crystal & case & theory & remark & lowest-energy charge state with the Fermi level at the valence-band maximum of orthorhombic HfO$_2$ [e] & thermodynamically stable charge state at E$_F$ = E$_{CBM}$ of orthorhombic HfO$_2$ [e] \\
\hline
O vacancy near the interface of orthorhombic HfO$_2$(100) on amorphous Al$_2$O$_3$ & 0.1 Å into orthorhombic HfO$_2$ from interface 2, site bonded to 1 Al + 2 Hf & r²SCAN & one site in one model; shallow levels aren't counted; includes a wider rearrangement of the stack & 2 & -2 \\